{"formula": "amorphous In-Ga-Zn oxide (In:Ga:Zn = 1:1:4)", "case": "9 non-hydroxyl O atoms (those within 4 Å of the defect) at interstitial H (charge -1; as a hydroxyl; nearest metals Zn at 2.5 Å, Zn at 2.6 Å, In at 2.7 Å, In at 2.8 Å and Zn at 2.9 Å)", "xc": "DFT (r2SCAN)", "remark": "not checked against measurements; a learned potential made the glass; it may ionize in a larger cell; metals trap two of the electrons, and in HSE06 such forms are almost never as stable as charge +1; without the cell's charged background, about 0.2 eV higher per unit of positive charge", "site-averaged initial-state O 1s CLBE shift relative to the same sites without the defect [eV]": -0.06}
{"formula": "NTi", "sg": "Fm-3m, No. 225", "case": "mode I cleavage on (210), cut between atomic planes 0.95 Å apart, with Ti and N outermost on both sides", "xc": "DFT (r2SCAN)", "remark": "not checked against measurements; r2SCAN probably overstates the clean faces' magnetism", "relaxed W_sep (1×1 cell, total for the two surfaces) [J/m²]": 4.53, "sum of the unrelaxed surface energies of the two cleavage faces (γ1 + γ2) [J/m²]": 5.61, "theoretical cohesive strength for rigid-block separation [GPa]": 41.0, "crack opening at the maximum of the traction–separation curve [Å]": 0.49, "rigid W_sep per broken bond [eV]": 1.17}
{"formula": "CH2 on unpassivated RuAl(110)", "case": "coverage 1.00 per nm², intact", "xc": "r2SCAN+rVV10", "net atoms-in-molecules (Bader) charge on the adsorbate [e]": -0.67, "change in surface work function due to the adsorbate [eV]": -0.14, "size of the Hirshfeld-partitioned spin moment on the adsorbed species [μ_B]": 0.00}
{"formula": "self-trapped holes (a peroxide at charge +2) in amorphous In-Ga-Zn oxide (In:Ga:Zn = 2:1:1)", "case": "on atoms within a few Å of an O site at the top of the valence band, originally bonded to Zn at 1.90 Å, Ga at 1.97 Å, In at 2.05 Å", "xc": "HSE06 (relaxed in HSE06)", "remark": "a learned potential made the glass; not checked against measurements, and a related check on crystals missed; one site in one model", "effective electron–electron correlation energy U [eV]": -0.51}
{"formula": "the gas-phase dissociative ionization e⁻ + LuMe3 → LuMe2 + CH3⁺ + 2 e⁻", "xc": "CCSD(T)//ωB97X-D3(BJ)", "remark": "not checked against measurements", "minimum energy thermochemically required for the reaction at 0 K [eV]": 12.60}
{"formula": "isolated neutral He–Cu atom pair", "case": "lowest electronic state found, relative to the separate atoms", "xc": "scalar-relativistic ωB97M-V", "remark": "not checked against measurements", "interaction potential at an internuclear distance of 1.2 Å [eV]": 3.248, "interaction potential at an internuclear distance of 1.3 Å [eV]": 2.068, "interaction potential at an internuclear distance of 1.4 Å [eV]": 1.378, "interaction potential at an internuclear distance of 1.5 Å [eV]": 0.966, "interaction potential at an internuclear distance of 1.6 Å [eV]": 0.712, "interaction potential at an internuclear distance of 1.8 Å [eV]": 0.430}
{"formula": "reaction CH3C(O)2CHC(CH2)O* + O* → CH3C(O)2CHC(CH)O* + OH* on the Ru(10-15) surface", "xc": "rev-vdW-DF2", "remark": "not checked against measurements", "reaction energy E_rxn, non-interacting separate adsorbates [eV]": 0.81}
{"formula": "gaseous CH2ClBr", "case": "name: bromochloromethane", "xc": "ωB97M-V//ωB97X-D3(BJ)", "proportion of C 2p character in the extra electron's orbital at the fragmented anion geometry [%]": 83, "proportion of Cl 3p character in the extra electron's orbital at the fragmented anion geometry [%]": 14, "spatial extent (rms radius) of the excess-electron orbital in the fragmented anion [Å]": 1.3}